Simulation summary

* (100)-oriented NiCuBaAs2 surface in I-4m2, 8.4 Å slab: SevenNet-l3i5 (machine-learned potential) surface energy 0.4 J/m2
* (100)-oriented CuNiCoMo surface in I-4m2, 5.4 Å slab: PET-OMAD-S (machine-learned potential) surface energy 2.7 J/m2
* (11-20)-oriented ω-Ti surface, 4.6 Å slab: PET-MAD-S 1.6 (machine-learned potential) surface energy 2.1 J/m2; vs measured: Ti (phase not stated): mean surface energy 1.7 J/m² (high temperature, printed temperature unit doubtful)
* ThSiO4 in I41/amd, (110) surface, 10.1 Å film: MACE-MPA-0 (machine-learned potential) surface energy 1.1 J/m2
* (001)-oriented K surface in Im-3m, 7.8 Å slab: r²SCAN+rVV10 (remark: doubtful: it includes the strain energy of another functional's geometry) surface energy 0.1 J/m2; vs measured: K (Im-3m): mean surface energy 0.12 J/m²
* (010)-oriented FeB-type LaSi surface, 4.0 Å slab: PBE+D3(BJ) (remark: doubtful: it includes the strain energy of another functional's geometry) surface energy 1.2 J/m2
* (11-20)-oriented Ag surface in R-3m, 7.2 Å slab: PBEsol surface energy 1.1 J/m2; vs measured: Ag (Fm-3m): mean surface energy 1.14 J/m² (crystal-vapor)
* (110)-oriented GaAs surface, 10.1 Å slab: LAK (remark: doubtful: it includes the strain energy of another functional's geometry) surface energy 0.7 J/m2; vs measured: surface energy 0.86 J/m² (zinc-blende, (110) face)
* (10-10)-oriented Ni2MgO3 surface in P-3m1, 7.7 Å slab: SevenNet-0 (machine-learned potential) surface energy 2.3 J/m2
* α-WB in I41/amd, (110) surface, 6.7 Å film: r2SCAN (remark: doubtful: it includes the strain energy of another functional's geometry) surface energy 2.4 J/m2
* (110)-oriented chalcopyrite CdGeAs2 surface, 16.8 Å slab: PW91 (remark: doubtful: it includes the strain energy of another functional's geometry) surface energy 0.5 J/m2
* (11-20)-oriented ordered AlAs0.5Sb0.5 surface in R3m, 10.5 Å slab: PET-OMAD-S (machine-learned potential) surface energy 0.6 J/m2